DFT results

1. homogeneous gas reaction ScCl$_{3}$ + SiF$_{2}$ → Sc(SiClF$_{2}$)Cl$_{2}$ (bond insertion): PW6B95-D3(BJ) on a saddle from the learned potential OrbMol-v2 (remark: not checked against measurements; DFT didn't confirm this saddle) transition-state electronic energy relative to the separated reactants (singlet path, step 2 of 2) -95.1 kJ/mol
2. the gas-phase oxidative addition PtCl2(CO)2 + CH3CH2I → Pt(C2H5)Cl2I(CO)2: r2SCAN-D4 on a saddle from the learned potential OrbMol-v2 (remark: not checked against measurements; DFT didn't confirm this saddle; backside and radical paths weren't searched) transition-state electronic energy relative to the separated reactants (singlet path) 202.9 kJ/mol
3. the gas-phase abstraction SiH3CH3 + OH → SiH2CH3 + H2O: PW6B95-D3(BJ) on a saddle from the learned potential OrbMol-v2 (remark: not checked against measurements; DFT didn't confirm this saddle) transition-state electronic energy relative to the separated reactants (doublet path) -12.7 kJ/mol
4. vapor-phase conversion of RhCl(CO) into Rh(SiH$_{3}$)$_{2}$Cl(CO) via Si$_{2}$H$_{6}$ oxidative addition: ωB97M-V on a saddle from the learned potential OrbMol-v2 (remark: not checked against measurements; DFT didn't confirm this saddle) transition-state electronic energy relative to the separated reactants (triplet path, step 2 of 2) -35.8 kJ/mol
5. the gas-phase ligand exchange Ru(dmpd)2 + AlH3 → RuH(dmpd) + AlH2(dmpd), dmpd: 2,4-dimethylpentadienyl: PW6B95-D3(BJ) on a saddle from the learned potential OrbMol-v2 (remark: not checked against measurements; DFT didn't confirm this saddle) transition-state electronic energy relative to the separated reactants (singlet path, step 2 of 2) -83.3 kJ/mol
6. vapor-phase conversion of Ni(CH$_{2}$CHCH$_{2}$)$_{2}$ and Al(CH$_{3}$)$_{3}$ into Ni(CH$_{2}$CHCH$_{2}$)(CH$_{3}$) and Al(CH$_{2}$CHCH$_{2}$)(CH$_{3}$)$_{2}$ by exchange of ligands: PBE0-D3(BJ) on a saddle from the learned potential OrbMol-v2 (remark: not checked against measurements; DFT didn't confirm this saddle) transition-state electronic energy relative to the separated reactants (singlet path, step 1 of 2) -25.5 kJ/mol
7. vapor-phase conversion of MoCl$_{4}$ into Mo(NH$_{2}$)$_{2}$Cl$_{4}$ via N$_{2}$H$_{4}$ oxidative addition: PBE0-D3(BJ) on a saddle from the learned potential OrbMol-v2 (remark: not checked against measurements; DFT didn't confirm this saddle) transition-state electronic energy relative to the separated reactants (singlet path, step 2 of 2) 62.9 kJ/mol
8. the gas-phase ligand exchange WOCl4 + AlI3 → WOCl3I + AlClI2: r2SCAN-D4 on a saddle from the learned potential OrbMol-v2 (remark: not checked against measurements; DFT didn't confirm this saddle) transition-state electronic energy relative to the separated reactants (singlet path) -12.1 kJ/mol
9. homogeneous gas reaction CrO$_{2}$Cl$_{2}$ + SiH$_{2}$ → CrO$_{2}$(SiH$_{2}$Cl)Cl (bond insertion): ωB97M-V on a saddle from the learned potential OrbMol-v2 (remark: not checked against measurements; DFT didn't confirm this saddle) transition-state electronic energy relative to the separated reactants (singlet path, step 1 of 2) -84.0 kJ/mol, transition-state electronic energy relative to the separated reactants (singlet path, step 2 of 2) -244.4 kJ/mol
10. the gas-phase silylation Rh(cod)Cp + SiH4 → Rh(SiH3)(cod) + CpH, cod: 1,5-cyclooctadiene: PBE0-D3(BJ) on a saddle from the learned potential OrbMol-v2 (remark: not checked against measurements; DFT didn't confirm this saddle) transition-state electronic energy relative to the separated reactants (singlet path, step 1 of 2) 67.5 kJ/mol
11. gas-phase proton-transfer reaction TiBr$_{4}$ + N$_{2}$H$_{4}$ → Ti(NH$_{2}$NH)Br$_{3}$ + HBr: PW6B95-D3(BJ) on a saddle from the learned potential OrbMol-v2 (remark: not checked against measurements; DFT didn't confirm this saddle) transition-state electronic energy relative to the separated reactants (singlet path, step 1 of 2) -0.1 kJ/mol
12. the gas-phase reaction Si(CH3)3(N(CH3)2) + HOSiH2OSiH2OH → Si(CH3)3(OSiH2OSiH2OH) + HN(CH3)2, path: proton relay through the neighboring OH; second reactant: a molecular model of a pair of neighbouring silanols; surface modeled: silica: PBE0-D3(BJ) on a saddle from the learned potential OrbMol-v2 (remark: not checked against measurements; DFT didn't confirm this saddle; the direct proton transfer may be lower) transition-state electronic energy relative to the separated reactants (singlet path) 16.1 kJ/mol
13. gas-phase oxidative addition Ir(EtCp) + CH4 → IrH(EtCp)(CH3): PBE0-D3(BJ) on a saddle from the learned potential OrbMol-v2 (remark: not checked against measurements; DFT didn't confirm this saddle; strong spin-orbit coupling is left out) transition-state electronic energy relative to the separated reactants (triplet path, step 1 of 2) 2.7 kJ/mol
14. the gas-phase oxidative addition IrCp(CO) + HI → IrHCpI(CO): ωB97M-V on a saddle from the learned potential OrbMol-v2 (remark: not checked against measurements; DFT didn't confirm this saddle; strong spin-orbit coupling is left out) transition-state electronic energy relative to the separated reactants (triplet path) -4.5 kJ/mol
15. the gas-phase protolysis Ir(C2H4)2Cp + HCl → Ir(C2H4)2Cl + CpH: ωB97M-V on a saddle from the learned potential OrbMol-v2 (remark: not checked against measurements; DFT didn't confirm this saddle) transition-state electronic energy relative to the separated reactants (singlet path) 111.5 kJ/mol
16. vapor-phase NH$_{3}$ addition to MoO$_{2}$I$_{2}$ producing Mo(NH$_{2}$O)(OH)I$_{2}$: PBE0-D3(BJ) on a saddle from the learned potential OrbMol-v2 (remark: not checked against measurements; DFT didn't confirm this saddle) transition-state electronic energy relative to the separated reactants (singlet path) 332.5 kJ/mol
17. gas-phase ligand exchange Ir(acac)(CO)2 + AlI3 → IrI(CO)2 + Al(acac)I2, acac: acetylacetonate: r2SCAN-D4 on a saddle from the learned potential OrbMol-v2 (remark: not checked against measurements; DFT didn't confirm this saddle) transition-state electronic energy relative to the separated reactants (singlet path, step 2 of 2) -114.8 kJ/mol
18. the gas-phase oxidative addition MoCp2 + H2 → MoH2Cp2: PBE0-D3(BJ) on a saddle from the learned potential OrbMol-v2 (remark: not checked against measurements; DFT didn't confirm this saddle) transition-state electronic energy relative to the separated reactants (singlet path) 35.0 kJ/mol
19. the gas-phase insertion Al(CH3)2Cl + SiF2 → Al(SiF2CH3)(CH3)Cl: PBE0-D3(BJ) on a saddle from the learned potential OrbMol-v2 (remark: not checked against measurements; DFT didn't confirm this saddle) transition-state electronic energy relative to the separated reactants (singlet path) -41.8 kJ/mol
20. silyl-transfer reaction Ir(CH$_{2}$CHCH$_{2}$)(CO)$_{3}$ + Si$_{2}$H$_{6}$ → Ir(SiH$_{3}$)(CO)$_{3}$ + SiH$_{3}$CH$_{2}$CHCH$_{2}$ in the gas phase: PW6B95-D3(BJ) on a saddle from the learned potential OrbMol-v2 (remark: not checked against measurements; DFT didn't confirm this saddle) transition-state electronic energy relative to the separated reactants (singlet path, step 1 of 2) 64.4 kJ/mol
21. vapor-phase conversion of Ga(CH$_{3}$)$_{3}$ and Zn(C$_{2}$H$_{5}$)$_{2}$ into Ga(C$_{2}$H$_{5}$)(CH$_{3}$)$_{2}$ and Zn(C$_{2}$H$_{5}$)(CH$_{3}$) by exchange of ligands: r2SCAN-D4 on a saddle from the learned potential OrbMol-v2 (remark: not checked against measurements; DFT didn't confirm this saddle) transition-state electronic energy relative to the separated reactants (singlet path) -31.9 kJ/mol
22. vapor-phase CH$_{3}$OH addition to MoO$_{2}$F$_{2}$ producing Mo(OHCH$_{2}$O)(OH)F$_{2}$: PW6B95-D3(BJ) on a saddle from the learned potential OrbMol-v2 (remark: not checked against measurements; DFT didn't confirm this saddle) transition-state electronic energy relative to the separated reactants (singlet path) 264.4 kJ/mol
23. the gas-phase silylation MoCl5 + Si2H6 → Mo(SiH3)Cl4 + SiH3Cl: ωB97M-V on a saddle from the learned potential OrbMol-v2 (remark: not checked against measurements; DFT didn't confirm this saddle) transition-state electronic energy relative to the separated reactants (doublet path) 57.6 kJ/mol
24. gas-phase ligand-exchange reaction TiI₄ + Al(CH₃)₃ → Ti(CH₃)I₃ + Al(CH₃)₂I: r2SCAN-D4 on a saddle from the learned potential OrbMol-v2 (remark: not checked against measurements; DFT didn't confirm this saddle) transition-state electronic energy relative to the separated reactants (singlet path, step 2 of 2) -25.3 kJ/mol
25. homogeneous gas reaction ZrCl$_{4}$ + SiF$_{2}$ → Zr(SiClF$_{2}$)Cl$_{3}$ (bond insertion): ωB97M-V on a saddle from the learned potential OrbMol-v2 (remark: not checked against measurements; DFT didn't confirm this saddle) transition-state electronic energy relative to the separated reactants (singlet path, step 2 of 2) -24.8 kJ/mol
26. gas-phase oxidative addition of H₂ to IrCl₃ to form IrH₂Cl₃: ωB97M-V on a saddle from the learned potential OrbMol-v2 (remark: not checked against measurements; DFT didn't confirm this saddle; strong spin-orbit coupling is left out) transition-state electronic energy relative to the separated reactants (singlet path, step 1 of 2) 9.5 kJ/mol
27. the gas-phase abstraction NbI5 + H → NbI4 + HI: r2SCAN-D4 on a saddle from the learned potential OrbMol-v2 (remark: not checked against measurements; DFT didn't confirm this saddle) transition-state electronic energy relative to the separated reactants (doublet path) -13.8 kJ/mol
28. gas-phase oxygen atom transfer reaction Co(CO)₂(NO) + N₂O → CoO(CO)₂(NO) + N₂: ωB97M-V on a saddle from the learned potential OrbMol-v2 (remark: not checked against measurements; DFT didn't confirm this saddle; spin-contaminated) transition-state electronic energy relative to the separated reactants (singlet path) 172.7 kJ/mol, transition-state electronic energy relative to the separated reactants (triplet path, step 2 of 2) 88.0 kJ/mol
29. vapor-phase BH$_{3}$ addition to OsO$_{4}$ producing OsH(O)$_{3}$(BH$_{2}$O): PBE0-D3(BJ) on a saddle from the learned potential OrbMol-v2 (remark: not checked against measurements; DFT didn't confirm this saddle) transition-state electronic energy relative to the separated reactants (singlet path, step 1 of 2) -1.4 kJ/mol
30. gas-phase proton-transfer reaction RhH(CO)$_{4}$ + HCl → RhCl(CO)$_{4}$ + H$_{2}$: ωB97M-V on a saddle from the learned potential OrbMol-v2 (remark: not checked against measurements; DFT didn't confirm this saddle) transition-state electronic energy relative to the separated reactants (singlet path) 138.9 kJ/mol
31. vapor-phase conversion of Ni(CO)$_{3}$ into NiH(OH)(CO)$_{3}$ via H$_{2}$O oxidative addition: ωB97M-V on a saddle from the learned potential OrbMol-v2 (remark: not checked against measurements; DFT didn't confirm this saddle) transition-state electronic energy relative to the separated reactants (singlet path) 182.6 kJ/mol
32. vapor-phase conversion of CuCl into Cu(C$_{2}$H$_{5}$)ClI via CH$_{3}$CH$_{2}$I oxidative addition: PBE0-D3(BJ) on a saddle from the learned potential OrbMol-v2 (remark: not checked against measurements; DFT didn't confirm this saddle; backside and radical paths weren't searched) transition-state electronic energy relative to the separated reactants (singlet path) -59.0 kJ/mol